First-principles data

## polar Pca2₁ phase of Hf₀.₅Zr₀.₅O₂ with 12.5 cat.% La and 6.25 cat.% Mo, zero pressure, one Hf₁₃Zr₁₃La₄Mo₂O₆₄ SQS
r2SCAN+rVV10 results
effective coordination number of La: 6.8
mean bond length of La: 2.386 Å
effective coordination number of Hf: 6.5
mean bond length of Hf: 2.130 Å
effective coordination number of Zr: 6.4
mean bond length of Zr: 2.143 Å

## ZrO₂ (polar orthorhombic Pca2₁) doped with La on 6.25% of the cation sublattice and charge-balanced by vacancies on 1.56% of O sites, film constrained in plane to the (001) net of the polar phase, biaxially strained by +1%, own lowest-energy orientation, alloy modeled by one Zr₃₀La₂O₆₃ SQS
r2SCAN+rVV10 results
effective coordination number of La: 6.5
mean bond length of La: 2.399 Å
effective coordination number of Zr: 6.5
mean bond length of Zr: 2.146 Å
effective coordination number of O: 3.3
mean bond length of O: 2.151 Å

## Hf₀.₂₅Zr₀.₇₅O₂ (polar orthorhombic Pca2₁) doped with La on 12.5% of the cation sublattice and charge-balanced by vacancies on 3.12% of O sites, zero pressure, one Zr₂₁Hf₇La₄O₆₂ SQS
r2SCAN+rVV10 results
remark: the polar phase is strongly distorted
effective coordination number of La: 7.3
mean bond length of La: 2.428 Å
effective coordination number of Zr: 6.5
mean bond length of Zr: 2.148 Å
effective coordination number of Hf: 6.5
mean bond length of Hf: 2.123 Å